LC-ωPBE-D3(BJ)/SMD//B3LYP-D4 with no outer waters and a literature proton hydration energy gives H⁺ release from [Ce(C₂HO₄)(H₂O)₇]²⁺ yielding [Ce(C₂O₄)(H₂O)₆]⁺ + H₂O in water (ligand, in any protonation state: oxalate) (remark: the same calculation in ωB97M-V/SMD missed its lab check; the method's mean absolute error on like measurements is 4.1 log units) an acid dissociation exponent at 25 °C of -1.0.
HISS gives the (V_O + V_O) complex in B4 ZnO (spin magnetic moments of 0 and 1 μB in charge states +2 and +1, respectively) (remark: one charge is never the lowest (negative U); from an extrapolated curve; such barriers missed their lab check, and real ones can be far lower) a ΔEb for electron capture, q = +2 (classical, from potential energy curves along the configuration coordinate) of 0.01 eV, a non-radiative electron-capture barrier by Marcus theory, starting from charge state +2 of 0.02 eV and a ΔEb for h⁺ capture (Marcus), initial charge state +1 of 0.59 eV.
RPBE//rev-vdW-DF2 predicts that the bond scission of adsorbed CH₃CH(CH)OH that gives CH₃CH(C)OH* and H* on cobalt (0001) has an activation energy from the adsorbed reactant of 0.19 eV.
rev-vdW-DF2 gives acetylacetone (enol) adsorbed on bare TiN(111), ending in Ti (not dissociated, surface concentration 1.08E14 cm-2) (remark: the same calculation in r2SCAN+rVV10 missed its lab check; at best metastable, as a reacted form is lower in r2SCAN+rVV10) an electronic adsorption energy ΔE_ads, exothermic negative of -4.32 eV.
ωB97X-D3(BJ) gives gaseous Mo(C6H6)(CO)3⁺ (doublet, cation of: (benzene)tricarbonylmolybdenum) a smallest molybdenum–carbon internuclear separation (central atom to ligand) of 2.027 Å, a longest Mo(center)–C(ligand) distance of 2.397 Å, a minimum C-Mo-C angle of 83 °, a largest angle subtended at Mo by two C atoms of 96 °, a smallest C-Mo-C6H6 angle of 121 degrees and a largest C-Mo-C6H6 angle of 129 degrees.
r²SCAN predicts that an O atom (neighbours Zn at 1.85 Å (which has 4 O), In at 2.09 Å (5 O), In at 2.19 Å (4 O), Zn at 2.42 Å (4 O); 2.55 Å from the defect) at an O vacancy holding one H (charge +1; as H on metal; the missing O was bonded to 2 In and 1 Zn; nearest metals In at 1.9 Å, In at 2.2 Å, Zn at 3.0 Å, Ga at 3.2 Å and In at 3.7 Å) in amorphous oxide with a metal composition of In:Ga:Zn = 3:1:1 (remark: such values missed their lab check; a learned potential made the glass; includes a lasting rearrangement of the glass) has a NQCC C_Q for ¹⁷O of 4.06 MHz and an asymmetry ηQ of the quadrupole coupling tensor of 0.76.
optB86b-vdW gives a 5-layer stack of BN in Ab Ca Ac Cb Bc stacking (stacking notation starts at the bottom, capitals mark anions) (remark: not checked against measurements) a VBM relative to the vacuum level above of -5.882 eV and an E_CBM w.r.t. the vacuum above the top surface of -1.689 eV.
GGA-PBEsol gives tetragonal (P42/nmc) Hf0.5Zr0.5O2 with Al on 12.5% of the cation sites and compensating vacancies on 3.12% of the O sites (clamped to the polar phase's (111) plane at 0% biaxial strain, in its own lowest orientation, one quasi-random Hf14Zr14Al4O62 cell) (remark: the same calculation in r2SCAN+rVV10 missed its lab check; the tetragonal cell is distorted, and is tetragonal only on average) an εr^S (static, mean) of 27.0, a static κ normal to the film at fixed strain, fourfold axis about 55° off the film normal of 24.0, a lowest principal static dielectric constant at constant strain of 21.8, an intermediate principal static κ at fixed strain of 27.6 and a largest principal static εr at constant strain of 31.5.
transition-state theory on r2SCAN+rVV10 gives methylsilane adsorbed on bare (100)-oriented Si₀.₅Ge₀.₅ surface reconstructed into a p(2×2) pattern of tilted dimers (slab cell with a surface area of 1.22 nm²) (remark: not checked against measurements; one random arrangement of the alloy) an activation energy of non-dissociative desorption at 250 °C (Arrhenius) of 0.53 eV, a log₁₀ of the Arrhenius prefactor for desorption of the intact molecule, in s⁻¹, at 250 °C of 15.7, a log10[k_des,mol (s⁻¹)] at 150 °C of 9.4, a log10[k_des,mol (s⁻¹)] at 250 °C of 10.6, a log10[k_des,mol (s⁻¹)] at 350 °C of 11.4 and a log10[k_des,mol (s⁻¹)] at 450 °C of 12.0.
rev-vdW-DF2 predicts that an adlayer of NH3 on Si-terminated IrSi(011) (axes b < a < c) (1.57 nm² cell) (remark: not checked against measurements) has an average adsorption energy per adsorbate at a coverage of 0.6 nm⁻² (negative if bound) of -1.26 eV, an average adsorption energy per adsorbate at a coverage of 2.5 nm⁻² (negative if bound) of -1.10 eV and an average adsorption energy per adsorbate at a coverage of 3.8 nm⁻² (negative if bound) of -0.89 eV.
ωB97M-V//ωB97X-D3(BJ) gives gaseous RhClBr2 (name: dibromochlororhodium) (remark: a ground state's spin is unsure; the ion may have a lower form) a positive-ion energy change on relaxing from the neutral's geometry of -0.03 eV.
r2SCAN+rVV10 gives a gain peak (mostly the antisymmetric Si-O stretch of O bonded to two Si) in the infrared difference spectrum (after less before, reacting groups only, field normal to the surface, 20 cm-1 line width) of the step O-H* + SiCl4 → O-SiCl3* + HCl on amorphous SiO₂ with 4.1 OH/nm² (A_cell = 1.5 nm²) (remark: not checked against measurements; one small patch, and a learned potential made the glass; the product may have lower forms) a height-matched single-line IR intensity gained per simulation cell of 210 km/mol.
RPBE//rev-vdW-DF2 gives Cl* on Mo(110) with 5.3 pre-adsorbed O* per nm² (lateral cell area: 1.12 nm²) (remark: the same calculation in rev-vdW-DF2 missed its lab check on clean surfaces) an adsorbate binding energy (negative = attractive) of -3.53 eV and an E_ads − E_ads(clean surface), positive if weaker of 0.30 eV.
GGA-PBEsol gives Sb_Si in 4H-SiC (4H, hexagonal Si site, charge state +1) (remark: from a small supercell, whose images affect the defect strongly) a smallest eigenvalue of the on-site force-constant matrix of Sb of 27.7 eV/Å², a middle eigenvalue of the on-site force-constant matrix of Sb of 28.5 eV/Å² and a Sb self-force constant along the stiffest principal axis of 28.5 eV/Å².
r2SCAN+rVV10 predicts that Sc-doped wurtzite AlN with Sc on 16.7% of cation sites ((0001) film, -1% biaxial strain, one Al₄₀Sc₈N₄₈ SQS) (remark: the same calculation in HSE06 missed its lab check) has a theoretical band gap (counting any defect levels) of 4.43 eV.
HSE06 gives wurtzite AlN with Ca on 33.3% of the cation sites and V on 16.7% of the cation sites (stress-free, one quasi-random Al24Ca16V8N48 cell, single domain) (remark: not checked against measurements) a piezoelectric coefficient e33 of 0.91 C/m², a piezoelectric coefficient e31 of -0.56 C/m², a piezoelectric coefficient e15 of -0.21 C/m² and a piezoelectric stress constant e31,f of a clamped thin film of -0.93 C/m².
HSE06 predicts that a stack of monoclinic ZrO2(010) between TiN(001) electrodes (IF2) (remark: one small model of the interface; this method failed its lab check on electron barriers) has a hole barrier height from the Fermi level to the oxide VBM of 4.67 eV.
PBE0-D3(BJ)//ωB97X-D3(BJ) gives the gas-phase dissociative ionization e⁻ + SeMe(SH) → Se(SH)⁺ + CH3 + 2 e⁻ (remark: not checked against measurements; a ground state's spin is unsure) a thermochemical threshold Eth(0 K) of 11.40 eV.
r2SCAN+rVV10//rev-vdW-DF2 predicts that atomic Cl adsorbed on Al/Ir-terminated IrAl(110) (remark: the same calculation in rev-vdW-DF2 missed its lab check on binding energies) has a harmonic-oscillator adsorption free energy at 10 Pa, 200 °C of -2.41 eV, a harmonic-oscillator adsorption free energy at 10 Pa, 300 °C of -2.21 eV and a harmonic-oscillator adsorption free energy at 10 Pa, 400 °C of -2.02 eV.
B2GP-PLYP-D3(BJ)//ωB97X-D3(BJ) gives the TiCl + I⁻ channel of DEA to gaseous TiClI (remark: not checked against measurements) a thermochemical threshold Eth(0 K) of 0.79 eV.
r2SCAN with HSE06 band edges gives Cr on Sc's site in ScAl7N8 (Cm) (an ordered alloy) (remark: the carriers may be the host's own; a charge may not be stable; this method missed its lab check) a highest stable charge state of 3 e.
LDA gives ZrO₂ (polar orthorhombic, No. 29) doped with Al on 3.12% of cation sites and F on 1.56% of anion sites (stress-free, single Zr₃₁AlO₆₃F special quasirandom structure, collective polarization reversal through the nonpolar tetragonal intermediate) (remark: the same calculation in r2SCAN+rVV10 missed its lab check; real films switch at far lower fields) an intrinsic coercive field from the maximum slope of the switching path, forward of 10.1 MV/cm and an intrinsic coercive field from the maximum slope of the switching path, backward of 10.9 MV/cm.
r²SCAN predicts that layered hexagonal Al₀.₇₅Sc₀.₂₅N (layers constrained to be planar) doped with 12.5% Be on the cation sublattice and charge-compensated by 4.17% vacancies on the N sublattice (zero stress, one Al₃₀Sc₁₂Be₆N₄₆ special quasirandom structure (SQS)) (remark: not checked against measurements) has a cell parameter a of 3.376 Å and a c lattice parameter of 4.224 Å.
scalar-relativistic ωB97M-V gives an isolated neutral Pd–Tl atom pair (zero of energy at infinitely separated atoms, lowest electronic state obtained) (remark: not checked against measurements; lacks spin-orbit coupling, which matters here) a potential energy of interaction with the atoms 1.8 Å apart of 8.127 eV, a potential energy of interaction with the atoms 2 Å apart of 1.901 eV, a potential energy of interaction with the atoms 2.2 Å apart of -0.583 eV and a potential energy of interaction with the atoms 2.4 Å apart of -1.429 eV.
HSE06 (partly with r2SCAN force constants) + T-matrix and Boltzmann transport gives Cuᵢ in zinc-blende InAs (charge state +1, free-carrier scattering neglected, defect concentration 1 × 10²⁰ cm⁻³, T = 300 K, RTA) (remark: the same calculation in r2SCAN missed its lab check on dopants that give free carriers; the defect's scattering is probably a little low; rough, as an atom is too loosely held to be harmonic) a frequency below which phonons carry 50% of the heat of 1.0 THz and a mean free path below which phonons carry 50% of the heat of 350 nm.
B2GP-PLYP-D3(BJ)//ωB97X-D3(BJ) gives the gas-phase reaction e + Co(SiH₃) → Co⁺ + SiH₃ + 2e (remark: not checked against measurements) a thermochemical threshold Eth(0 K) of 9.92 eV.
transition-state theory on optB88-vdW//r2SCAN+rVV10 predicts that tricarbonyl(trimethylenemethane)ruthenium adsorbed on a full inhibitor layer of bis(dimethylamino)dimethylsilane (bound by SiMe2(NMe2)2 + H* → SiC4H12N* + C2H7N; 1.7 per nm²) on amorphous HfO₂ with 6.7 OH/nm² (surface cell area 1.19 nm², p = 10 Pa) (remark: not checked against measurements; one patch of a glass that a learned potential made; with estimated vibrations) has a log10 θ_mol,eq (fractional, non-reactive) at 250 °C of -7.7.
r²SCAN gives a Ga atom (with a share of the trapped electrons; neighbours O at 1.91, 1.96 and 1.99 Å; nearest metal Ga at 2.54 Å; 1.62 Å from the defect) at an O vacancy (charge 0; the missing O was bonded to 1 In and 2 Ga; nearest metals Ga at 1.6 Å, Ga at 1.6 Å, In at 2.7 Å, Ga at 3.2 Å and Zn at 3.3 Å) in amorphous In-Ga-Zn oxide (In:Ga:Zn = 2:1:2) (remark: not checked against measurements; a learned potential made the glass; with the core hole its sign may differ) an initial-state chemical shift of the Ga 1s binding energy from its mean in the defect-free film of 0.54 eV and a ΔEB(Ga 1s, initial state) with respect to the same site in the defect-free cell of 0.20 eV.
r2SCAN + T-matrix and Boltzmann transport gives Feᵢ in β-Ga₂O₃ (charge state +1, 3 unpaired electrons, free-carrier scattering neglected, defect concentration 1 × 10²⁰ cm⁻³, directionally averaged) (remark: this method missed its lab check on dopants that give free carriers; the defect's scattering is probably a little low; leaves out scattering by the defect's spin or reorientation; rough, as an atom is too loosely held to be harmonic) a lattice thermal conductivity κL at 200 K of 20.6 W m-1 K-1, a lattice thermal conductivity κL at 400 K of 10.8 W m-1 K-1 and a lattice thermal conductivity κL at 600 K of 7.44 W m-1 K-1.
HSE06+rVV10 on r2SCAN+rVV10 geometries gives isolated Rh atom on substrate-free single-layer h-BN with a 21.8° misorientation tilt boundary of pentagons and heptagons having homonuclear B-B bonds (remark: not checked against measurements) a top-to-bottom penetration barrier (Eb) from the as-landed adsorbed state of 3.45 eV and a through-layer migration barrier for an atom landing on the lower face, relative to its landing site of 3.12 eV.
HSE06 on r2SCAN geometries predicts that a Ga atom (bonded to 5 O; 3.90 Å from the defect) at an O vacancy (charge 0; the missing O was bonded to 2 Ga and 2 Zn; nearest metals Ga at 1.5 Å, Ga at 1.7 Å, Zn at 2.5 Å, Zn at 2.6 Å and Ga at 3.3 Å) in non-crystalline Ga-Zn oxide of metal composition Ga:Zn = 5:1 (remark: such values missed their lab check; a learned potential made the glass; the sign means little, as η is near 1) has a C_Q(⁷¹Ga) of -10.5 MHz.
ωB97M-V/SMD//B3LYP-D4 with no outer waters gives aqueous C3H4O4 (singlet, protonated at carboxyl O ×2; ligand, in any protonation state: malonate) a HOMO level of -10.992 eV, an E(LUMO) (may correspond to a diffuse state) of 0.852 eV, a solvation energy from a continuum solvent model of -56.5 kJ/mol and a total dipole moment of 4.01 D.